Calculated properties

1. alpha-thorium silicate: r²SCAN electronic permittivity by r2SCAN 3.51
2. ilmenite-type zinc metastannate: r²SCAN electronic permittivity by r2SCAN 4.25
3. BaO16Ta6 (space group Amm2): r²SCAN electronic permittivity by r2SCAN 5.04
4. AlO4RbSi (space group Pna2_1): r²SCAN electronic permittivity by r2SCAN 2.39
5. Bi4O7 (space group P-1): r²SCAN electronic permittivity by r2SCAN 6.09
6. Ag2Ga2SeS3 (space group C2): r²SCAN electronic permittivity by r2SCAN 6.59
7. In4Se8Sn (space group R3m): r²SCAN electronic permittivity by r2SCAN 8.85
8. BKMgO3 (space group P2_13): r²SCAN electronic permittivity by r2SCAN 2.37
9. BiO2Tl (space group C2/c): r²SCAN electronic permittivity by r2SCAN 5.56
10. K2ZnSe2 (space group Ibam): r²SCAN electronic permittivity by r2SCAN 3.98
11. marcasite-type iron diphosphide: r²SCAN electronic permittivity by r2SCAN 18.36
12. Ba2O8Sn3 (space group C2/m): r²SCAN electronic permittivity by r2SCAN 3.52
13. GeO5Sc2 (space group C2/c): r²SCAN electronic permittivity by r2SCAN 3.77
14. CaO8SrU2 (space group R-3m): r²SCAN electronic permittivity by r2SCAN 5.63
15. AsCd2P3Si2 (space group C2): r²SCAN electronic permittivity by r2SCAN 9.98
16. GeInNaSe4 (space group I-4): r²SCAN electronic permittivity by r2SCAN 5.88
17. Ga2GeTe (space group I-42d): r²SCAN electronic permittivity by r2SCAN 14.06
18. GaInN2 (space group Pna2_1): r²SCAN electronic permittivity by r2SCAN 6.64
19. HgGa2Se3 (space group P21/m): r²SCAN electronic permittivity by r2SCAN 5.57
20. Ca3O4Sr (space group Pm-3m): r²SCAN electronic permittivity by r2SCAN 3.53
21. Sc2Ti2O7 (space group C2/m): r²SCAN electronic permittivity by r2SCAN 4.28
22. Al4InSb5 (space group Imm2): r²SCAN electronic permittivity by r2SCAN 10.83
23. AgK2NbS4 (space group Fddd): r²SCAN electronic permittivity by r2SCAN 4.23
24. Na6S4Zn (space group P6_3mc): r²SCAN electronic permittivity by r2SCAN 3.62